DFT results

Within PBE, Sc2AlInN4 (Pmm2) is found to have a volume per atom of 11 Å³/atom. Within r2SCAN, Ga4AlSb2As3 (Cm) is found to have a volume per atom of 25 Å³/atom. BiAlO3 (P4mm) was studied in MACE-MPA-0 (machine-learned potential), where its volume per atom equals 12 Å³/atom. Within EAM (force field), TaW (C2/m) is found to have a volume per atom of 17 Å³/atom. Within LDA, beta-tin(IV) nitride is found to have a volume per atom of 16 Å³/atom. Within PET-MAD-S 1.6 (machine-learned potential), In2NAs (R3m) is found to have a volume per atom of 21 Å³/atom. ZrNbMo4S12 (Cm) was studied in PBE+D3(BJ), where its volume per atom equals 18 Å³/atom. Ag3In2BiO6 (C2/m) was studied in PBEsol, where its volume per atom equals 16 Å³/atom.